Computed values

Task: estimate the r2SCAN+rVV10 result for RbLaHf$_2$O$_6$ (#38) (ISPIN = 1).
Answer: ΔH$_f$ -3.61 eV per atom

Task: estimate the r2SCAN+U result for ReCoO4 (Cmmm).
Answer: ΔH$_f$ -1.66 eV per atom

Q: What does r2SCAN+rVV10 give for K$_2$SrCdSb$_2$ (#26)?
A: The ΔH$_f$ is -0.78 eV per atom.

Task: estimate the r2SCAN result for Ba$_3$RhSe$_5$ (#193) (ISPIN = 1).
Answer: ΔH$_f$ -1.64 eV per atom

Task: estimate the PBE result for NaLiV$_2$Cl$_6$ (#149).
Answer: ΔH$_f$ -1.46 eV per atom

Q: What does r2SCAN give for pyrite-type CdO$_2$?
A: The ΔH$_f$ is -0.67 eV per atom.

Q: What does r2SCAN give for Lu$_2$CuPS$_2$ (#160)?
A: The ΔH$_f$ is -1.63 eV per atom.

Task: estimate the r2SCAN+U result for zircon-type ErCrO$_4$.
Answer: ΔH$_f$ -2.82 eV per atom

Q: What does r2SCAN+rVV10 give for Ag$_4$Cr$_5$S$_{10}$ (#12)?
A: The ΔH$_f$ is -0.69 eV per atom.

Q: What does r2SCAN+U give for FeVO3(OH) (Cc)?
A: The ΔH$_f$ is -1.86 eV per atom.

Task: estimate the r2SCAN result for Ca$_2$MgAg (#225).
Answer: ΔH$_f$ -0.12 eV per atom

Q: What does r2SCAN+U give for Mn$_2$RuO$_6$ (#136)?
A: The ΔH$_f$ is -1.67 eV per atom.

Task: estimate the r2SCAN result for Na$_2$InSbS$_4$ (#166).
Answer: ΔH$_f$ -0.92 eV per atom

Task: estimate the r2SCAN+U result for RbCuFeF$_7$ (#14).
Answer: ΔH$_f$ -2.38 eV per atom

Task: estimate the r2SCAN+rVV10 result for LuAcCl$_6$ (#174).
Answer: ΔH$_f$ -2.72 eV per atom

Task: estimate the r2SCAN result for EuB2O3F2 (Pmn21).
Answer: ΔH$_f$ -3.12 eV per atom

Q: What does PBE give for CsRbCl$_2$ (#225)?
A: The ΔH$_f$ is -1.94 eV per atom.

Task: estimate the r2SCAN result for Fe$_2$ReO$_6$ (#136).
Answer: ΔH$_f$ -1.66 eV per atom

Task: estimate the r2SCAN result for Co$_4$PtP (#156).
Answer: ΔH$_f$ -0.06 eV per atom

Task: estimate the r2SCAN result for UTc$_2$Si$_2$ (#139).
Answer: ΔH$_f$ -0.57 eV per atom

Task: estimate the r2SCAN+U result for Cr$_2$O$_3$F (#31).
Answer: ΔH$_f$ -2.35 eV per atom

Q: What does r2SCAN give for Li2Pd (Fm-3m)?
A: The ΔH$_f$ is -0.07 eV per atom.

Task: estimate the r2SCAN result for Ti2TaSiC2 (P63/mmc).
Answer: ΔH$_f$ -0.85 eV per atom

Task: estimate the r2SCAN result for La$_4$BiO$_4$Br (#65).
Answer: ΔH$_f$ -3.16 eV per atom

Task: estimate the r2SCAN+rVV10 result for MgSb$_2$O$_4$ (#135).
Answer: ΔH$_f$ -1.95 eV per atom

Q: What does r2SCAN give for RbCrH$_4$ (#160)?
A: The ΔH$_f$ is -0.14 eV per atom.

Q: What does PBE give for Rb$_4$SnO$_4$ (#114)?
A: The ΔH$_f$ is -1.42 eV per atom.

Task: estimate the r2SCAN+U+rVV10 result for NaVMoCl6 (P312).
Answer: ΔH$_f$ -1.52 eV per atom

Task: estimate the r2SCAN+U result for Li$_3$Fe$_2$(PO$_4$)$_3$ (#148).
Answer: ΔH$_f$ -2.38 eV per atom

Task: estimate the r2SCAN result for Hf$_2$Ta$_2$O$_9$ (#13).
Answer: ΔH$_f$ -3.40 eV per atom

Task: estimate the r2SCAN result for SrCa$_2$(O$_2$)$_3$ (#194).
Answer: ΔH$_f$ -1.99 eV per atom

Task: estimate the r2SCAN0 result for LaP$_3$O$_9$ (#20).
Answer: ΔH$_f$ -2.81 eV per atom